Within r²SCAN+rVV10, the reaction Ag(NH3)* + Cl* → Ag vacancy + AgCl(NH3)(g) at a top Ag atom (originally bonded to 4 Cl) on AgCl (100) surface (1.81 nm² slab cell) (remark: not checked against measurements; the whole slab distorted, so it may not be the real surface) is found to have an etch product desorption energy of 2.43 eV.
The Mg_C defect in cubic diamond (C) was studied in DFT (r2SCAN), where its Mg–C nearest-neighbour bond length for charge 0 equals 1.82 Å, its magnitude of the Mg displacement from its lattice site for defect charge 0 equals 0.02 Å, its Mg–C nearest-neighbour bond length for charge -1 equals 1.82 Å, its magnitude of the Mg displacement from its lattice site for defect charge -1 equals 0.02 Å, its Mg–C nearest-neighbour bond length for charge -2 equals 1.81 Å and its magnitude of the Mg displacement from its lattice site for defect charge -2 equals 0.01 Å.
The Fe_Sn defect in cassiterite (O2Sn) (charge -1, spin 5/2, about D2h symmetry, nucleus: Sn with 6 O at 2.03 to 2.08 Å, 3.69 Å from the atom with the most spin, mean of 8 alike) was studied in PBEsol on HSE06 geometries, where its local spin population from Voronoi analysis equals 0.005 electrons.
In4Sr (I4/mmm) (relaxed using the r2SCAN functional) was studied in r²SCAN with spin–orbit coupling, where its resistivity–mean free path product for transport along a, constant-λ approximation equals 23.7 ×10⁻¹⁶ Ω m², its resistivity–mean free path product for transport along c, constant-λ approximation equals 66.3 ×10⁻¹⁶ Ω m² and its ρλ (constant λ, from direction-averaged σ) equals 30.2 ×10⁻¹⁶ Ω m².
Within rev-vdW-DF2, the reaction CoCl* → Co* + Cl* on Si-terminated CoSi2(111) precovered with 16.1 Si per nm² (slab cell with a surface area of 1.12 nm²) is found to have a Co-Cl separation at the saddle point for the dissociating bond of 2.90 Å, a modulus of the imaginary harmonic frequency of the transition structure on a rigid slab of 27 cm-1, a net adsorbate charge at the transition state from Bader analysis of -0.92 e and an E_ZPE(TS) − E_ZPE(IS) of -0.01 eV.
Al(iPr-amd)Cl2* on the mixed Al/Co termination of CoAl(110) (iPr-amd: N,N'-diisopropylacetamidinate) was studied in detailed balance with unit sticking on r²SCAN+rVV10//rev-vdW-DF2 (remark: the same calculation in rev-vdW-DF2 missed its lab check on binding energies; the program warned about an electronic state; the slab's lower magnetic state isn't used), where its lg(k_des/s⁻¹) at T = 200 °C equals -0.1, its lg(k_des/s⁻¹) at T = 300 °C equals 3.5 and its lg(k_des/s⁻¹) at T = 400 °C equals 6.0.
Within DFT (r2SCAN), a vanadium atom occupying a Hf lattice site in monoclinic HfO2 (total magnetic moment 1 μB for q = +2 and 0 μB for q = +1) (remark: the same atoms are lower as another defect; one charge would lose its carrier to a band; the host itself traps this carrier about as well; this method missed its lab check) is found to have a (2+/+) level relative to the valence band maximum of -0.29 eV and a (2+/+) level's depth below the conduction band minimum of 4.88 eV.
a single copper adatom on W(110) whose surface layer is a quarter Mn was studied in transition-state theory on r²SCAN+rVV10 with PBEsol's prefactor (remark: not checked against measurements; the added element's arrangement is assumed), where its single-path hopping rate in the most favorable direction at 25 °C equals 240000 s⁻¹, its single-path hopping rate in the most favorable direction at 100 °C equals 5.9e+06 s⁻¹, its single-path hopping rate in the most favorable direction at 250 °C equals 2.2e+08 s⁻¹ and its single-path hopping rate in the most favorable direction at 400 °C equals 1.7e+09 s⁻¹.
monoclinic (P21/c) HfO2 with Al on 6.25% of the cation sites and compensating vacancies on 1.56% of the O sites (clamped to the polar phase's (001) plane at +2% biaxial strain, in its own lowest orientation, one quasi-random Hf30Al2O63 cell) was studied in DFT (LDA) (remark: not checked against measurements), where its theoretical E_gap (counting any defect levels) equals 3.91 eV.
Within HSE06 on r²SCAN geometries, a Zn atom (bonded to 5 O; to 4 O without the defect; 2.75 Å from the defect) at interstitial H (charge +1; as a hydroxyl; nearest metals Zn at 2.4 Å, Zn at 2.5 Å, In at 2.6 Å, Zn at 2.7 Å and Zn at 3.0 Å) in amorphous oxide with a metal composition of In:Ga:Zn = 1:3:2 (remark: such values missed their lab check; a learned potential made the glass) is found to have an electric quadrupole interaction constant C_Q(⁶⁷Zn) of 30.3 MHz.
initially unpassivated ruthenium (0001) surface with fluorine adsorbed to an areal density of 1.3 atoms/nm² (0.76 nm² slab cell) was studied in r²SCAN+rVV10 (remark: this method missed its lab check on level shifts), where its WF equals 5.26 eV and its Δφ vs. the unmodified surface equals 0.18 eV.
Within harmonic transition-state theory on RPBE//rev-vdW-DF2, the dissociation of adsorbed MoO(OH)Br2 into adsorbed MoO2Br2 and H on Mo(321) is found to have a 200 °C forward rate constant, log10(k/s⁻¹) of 7.5, a 300 °C forward rate constant, log10(k/s⁻¹) of 8.5, a 400 °C forward rate constant, log10(k/s⁻¹) of 9.1 and a lg(k_rev/s⁻¹) at 300 °C, site-normalised, unit coverages of -0.9.